Simulation summary

LDA gives HfBi3 in Cmcm, #63 a density of states within about 0.4 eV of the Fermi level of 0.572 states/eV per atom.
PBEsol predicts that a Ga dopant on a Ge site (Ga_Ge) (4-fold site) in Ca2CuZn4Ge3 in C222, #21 (1 out of 9) has a density of states within about 0.4 eV of the Fermi level of 0.283 states/eV per atom.
r²SCAN predicts that MnFePdNi in Cm, #8 (remark: doubtful) has a density of states within about 0.4 eV of the Fermi level of 0.914 states/eV per atom and a largest spin moment on one atom of 3.812 μB.
HSE06+D3(BJ) gives a neutral Pt vacancy (V_Pt) (6-fold site) in Pt2BiSe3 in R-3m, #166 (48-atom simulation cell) a density of states within about 0.4 eV of the Fermi level of 0.291 states/eV per atom.
r²SCAN+rVV10 gives a Mn dopant on an Ir site (Mn_Ir) in Fe7Ir in P4/mmm, #123 (1 out of 4) a density of states within about 0.4 eV of the Fermi level of 0.659 states/eV per atom, a spin polarisation near the Fermi level of -45.45 %, a net spin moment of the cell of 81.52 μB and a largest spin moment on one atom of 3.450 μB.
r²SCAN gives Au substituting for Rh (5-fold site) in La2Rh3ZnSi4 in P-4m2 (1 in 12) a density of states within about 0.4 eV of the Fermi level of 0.531 states/eV per atom.
HSE03 predicts that Mn4Pd5Ag in P4/mmm, #123 (remark: not the ground state) has a density of states within about 0.4 eV of the Fermi level of 0.297 states/eV per atom, a spin polarisation near the Fermi level of -20.69 % and a largest spin moment on one atom of 4.465 μB.
HSE06 predicts that a neutral Si vacancy (V_Si) (site 1 of 8) in GeSi4C2 in Cm, #8 (42-atom simulation cell) has a density of states within about 0.4 eV of the Fermi level of 0.131 states/eV per atom.
r²SCAN gives a Ge dopant on a Fe site (Ge_Fe) in FePt2Ni in P4/mmm, #123 (1 out of 8) a density of states within about 0.4 eV of the Fermi level of 0.625 states/eV per atom, a spin polarisation near the Fermi level of -57.46 %, a net spin moment of the cell of 36.98 μB and a largest spin moment on one atom of 3.503 μB.
SCAN gives scandium monogermanide in P21/m, #11 a density of states within about 0.4 eV of the Fermi level of 0.478 states/eV per atom.
OFR2 predicts that a Zn dopant on an In site (Zn_In) in HfTi2In in P4/mmm, #123 (1 out of 8) has a density of states within about 0.4 eV of the Fermi level of 1.167 states/eV per atom.
HSE06 predicts that a neutral Ta vacancy (V_Ta) in TaWMo3N5 in P3m1, #156 (40-atom simulation cell) has a density of states within about 0.4 eV of the Fermi level of 0.380 states/eV per atom.